First-principles data

IrCo8(0 0 1) slab [#139], 5.3 Å film by HSE06 hybrid DFT (remark: doubtful: it includes the strain energy of another functional's geometry) → surface energy 1.84 J/m2
V4CrMn(1 1 0) slab [#123], 6.1 Å film by DFT (PBEsol) → surface energy 3.23 J/m2